Computed values

transition-state theory on HSE06-D3(BJ)//r2SCAN+rVV10 gives the reaction O-H* + HfCl4 → O-HfCl3* + HCl on amorphous HfO2 surface bearing 6.7 OH groups per nm² (1.19 nm² cell, gas at 10 Pa) (remark: not checked against measurements; one patch of a glass that a learned potential made) an Arrhenius activation energy for desorption of the gaseous product at 250 °C of 0.15 eV and a base-10 logarithm of the product desorption rate constant in s⁻¹ at 250 °C of 12.8.